evGW0@r2SCAN gives C7H4BrNS (P21) (at 3 GPa) a calculated Eg of 4.2 eV.

r²SCAN gives Ni4PdIrGe4Si2 (I4mm) ((100) in-plane biaxial strain of +0.8%) a calculated Eg of 0.0 eV.